Computed values

Within rev-vdW-DF2, the reaction RuO(tmm)* → Ru(tmm)* + O* on Ru(0001) (tmm: trimethylenemethane) (remark: this method missed its lab check; the saddle has no imaginary mode on a rigid slab) is found to have a transition-state energy relative to the adsorbed reactant of 0.50 eV.
the BH(a) → B(a) + H(a) dissociation step on the Mo(110) facet was studied in optB88-vdW//rev-vdW-DF2 (remark: the same calculation in rev-vdW-DF2 missed its lab check), where its transition-state energy relative to the adsorbed reactant equals 0.47 eV.
Within rev-vdW-DF2, COOH(a) → CO2(a) + H(a) on the (110) face of CsCl-prototype RuSi terminated by both Ru and Si (remark: this method missed its lab check) is found to have a transition-state energy relative to the adsorbed reactant of 1.05 eV.
Within RPBE//rev-vdW-DF2, the surface reaction CH2CHCC_ads → CHCHCC_ads + H_ads on CoAl(110), Al/Co termination is found to have a transition-state energy relative to the adsorbed reactant of 0.23 eV.
the reaction Ir(MeCp)(chd)* → Ir(MeCp)* + chd* on Ir(111) (chd: 1,3-cyclohexadiene) was studied in RPBE//rev-vdW-DF2 (remark: the path may rise further; only an estimate, as no saddle converged; the reactant is unbound in this method, so this means little), where its transition-state energy relative to the adsorbed reactant equals 1.62 eV.
Within rev-vdW-DF2, the reaction SiH3SiHSiH3* → SiH3SiH* + SiH3* on Mo/Si-terminated tetragonal MoSi2(110) (remark: this method missed its lab check; an adsorbate has partly split) is found to have a transition-state energy relative to the adsorbed reactant of 0.45 eV.
Within rev-vdW-DF2, breakdown of CHNH already adsorbed on platinum (111) into CH* and NH* (remark: this method missed its lab check) is found to have a transition-state energy relative to the adsorbed reactant of 1.71 eV.
the reaction TiHI3* → TiI3* + H* on Al-terminated γ-TiAl(110) was studied in r²SCAN+rVV10//rev-vdW-DF2 (remark: the same calculation in rev-vdW-DF2 missed its lab check; the energy of spin polarization is rev-vdW-DF2's; the slab's lower magnetic state isn't used), where its transition-state energy relative to the adsorbed reactant equals 0.34 eV.
Within r²SCAN+rVV10//rev-vdW-DF2, NiCl* → Ni* + Cl* on Ni(111) (remark: the same calculation in rev-vdW-DF2 missed its lab check) is found to have a transition-state energy relative to the adsorbed reactant of 0.14 eV.
the dissociation of adsorbed N2H4 into adsorbed NH2NH and H on CH2CHCH2-precovered Rh(111) (2.0 CH2CHCH2 per nm²) (1.01 nm² cell) was studied in r²SCAN+rVV10//rev-vdW-DF2 (remark: the same calculation in rev-vdW-DF2 missed its lab check on clean surfaces' barriers; the slab's lower magnetic state isn't used), where its transition-state energy relative to the adsorbed reactant equals 0.70 eV, its Ea of the reverse step, with the products adsorbed apart as the reference equals 1.29 eV and its transition-state energy relative to that on the clean surface, both referenced to the gas phase equals 0.22 eV.
the reaction SiHF3* → SiF3* + H* on Ni/Si-terminated NiSi(111) was studied in r²SCAN+rVV10//rev-vdW-DF2 (remark: the same calculation in rev-vdW-DF2 missed its lab check), where its transition-state energy relative to the adsorbed reactant equals 0.30 eV and its transition-state level on the energy profile, with the gas-phase reactant as zero equals 0.02 eV.
Within RPBE//rev-vdW-DF2, the bond scission of adsorbed Ni(PF3)4 that gives Ni(PF3)3* and PF3* on the Si-terminated (111) surface of NiSi2 (remark: only an estimate, as no saddle converged; the reactant is unbound in this method, so this means little) is found to have a transition-state energy relative to the adsorbed reactant of 1.70 eV.
the reaction Ti(CH3CH(CH3)O)N* → TiN* + CH3CH(CH3)O* on N/Ti-terminated TiN(100) was studied in optB88-vdW//rev-vdW-DF2 (remark: the same calculation in rev-vdW-DF2 missed its lab check), where its transition-state energy relative to the adsorbed reactant equals 1.61 eV.
the reaction Ru(chd)* → Ru* + chd* on Al-terminated RuAl(100) (chd: 1,3-cyclohexadiene) was studied in rev-vdW-DF2 (remark: this method missed its lab check; only an estimate, as no saddle converged), where its transition-state energy relative to the adsorbed reactant equals 1.69 eV.
the reaction cyclo[C(CH2CH3)CH2CH2CHCH]* → EtCpH* + H* on Al/Ir-terminated IrAl(110) (EtCpH: 1-ethylcyclopentadiene) was studied in rev-vdW-DF2 (remark: this method missed its lab check; the barrier may be too low, as DFT didn't follow the whole path), where its transition-state energy relative to the adsorbed reactant equals 0.61 eV.
CH2CC* decomposition to CHCC* + H* on the Si termination of C49-TiSi2(021) in the a < c < b cell setting was studied in rev-vdW-DF2 (remark: this method missed its lab check), where its transition-state energy relative to the adsorbed reactant equals 0.92 eV.
Within r²SCAN+rVV10//rev-vdW-DF2, the reaction Ni(acac)2* → Ni(acac)* + acac* on Al/Ni-terminated NiAl(110) precovered with 2.4 CH3 per nm² (1.64 nm² cell, acac: acetylacetonate) (remark: the same calculation in rev-vdW-DF2 missed its lab check on clean surfaces' barriers; only an estimate, as no saddle converged) is found to have a transition-state energy relative to the adsorbed reactant of 0.81 eV.
the reaction CH3C(CH2)NC(CH3)NC(CH2)CH3* → CH3C(CH2)NC(CH3)NCCH3* + CH2* on Ni-terminated δ-Ni2Si(100) (axes b < a < c) was studied in optB88-vdW//rev-vdW-DF2 (remark: the same calculation in rev-vdW-DF2 missed its lab check), where its transition-state energy relative to the adsorbed reactant equals 1.63 eV.
the reaction W((CH3)3CN)(N(CH3)2)* → W((CH3)3CN)* + N(CH3)2* on W(110) was studied in optB88-vdW//rev-vdW-DF2 (remark: the same calculation in rev-vdW-DF2 missed its lab check), where its transition-state energy relative to the adsorbed reactant equals 1.26 eV.
the reaction CH* → C* + H* on Co(0001) was studied in rev-vdW-DF2 (remark: this method missed its lab check), where its transition-state energy relative to the adsorbed reactant equals 1.03 eV.
the surface reaction Hf(NH2)Cl_ads → Hf(NH2)_ads + Cl_ads on HfN(100), Hf/N termination was studied in RPBE//rev-vdW-DF2 (remark: the program warned about an electronic state), where its transition-state energy relative to the adsorbed reactant equals 1.13 eV.
I loss from SiI3N(C(CH3)(NCH(CH3)2))(CH(CH3)2)* to give SiI2N(C(CH3)(NCH(CH3)2))(CH(CH3)2)* + I* on CoSi(100) (Co/Si-terminated) was studied in RPBE//rev-vdW-DF2 (remark: an adsorbate has partly split; a lower, chelated state may have been missed; only an estimate, as no saddle converged), where its transition-state energy relative to the adsorbed reactant equals 0.11 eV.
the bond scission of adsorbed Ta(CH3)I4 that gives TaI4* and CH3* on the Al-terminated (110) surface of Al3Ta was studied in RPBE//rev-vdW-DF2, where its transition-state energy relative to the adsorbed reactant equals 0.36 eV.
Within rev-vdW-DF2, the loss of one H atom from adsorbed HCOOH to the Cu(111) surface, leaving COOH* and H* (remark: this method missed its lab check) is found to have a transition-state energy relative to the adsorbed reactant of 1.16 eV and a transition-state level on the energy profile, with the gas-phase reactant as zero of 0.73 eV.